## PbFI, nanosheet, -1.5% biaxial strain in its plane
HSE06 results
calculated band gap: 3.2 eV

## ThTiB$_{4}$ (Cmmm)
PBEsol results
density of states within about 0.4 eV of the Fermi level: 0.332 states/eV per atom
shear modulus (Hill average): 186.5 GPa
Young's modulus (Hill average): 432.2 GPa
Poisson's ratio (Hill average): 0.159
longitudinal speed of sound in a polycrystal: 7.575 km/s
transverse speed of sound in a polycrystal: 4.825 km/s

## WMo$_{3}$Se$_{12}$, nanosheet
revPBE results
work function: 4.7 eV

## GeBi2Te4, sheet, -1% biaxial strain in its plane
r2SCAN results
calculated smallest direct gap: 0.825 eV